Within optB88-vdW, CrCo$_3$Te$_4$Br$_4$ (space group P1) (remark: doubtful: it includes the strain energy of another functional's geometry) is found to have an energy of mixing from CoTeBr and CrTeBr in the C2/m structure of 17.30 meV/atom.